Simulation summary

## wurtzite AlN in P6₃mc, hexagonal, complex formed by a Li-on-Al substitution and the H interstitial, charge +1, Cs symmetry, atom: the defect's H, with 1 N and 1 Li as neighbours
DFT-r2SCAN results
remark: the ground state's spin is unsure
bond angle N-H-Li: 167 degrees
distance H···N (to the nearest acceptor that the N-H faces): 2.41 Å
distance N···N (to the nearest acceptor that the N-H faces): 3.27 Å
angle N-H···N (to the nearest acceptor that the N-H faces): 142 degrees